Computed values

[DFT-r2SCAN] SnTe5 [C2, No. 5]: energy of formation = -0.02 eV/atom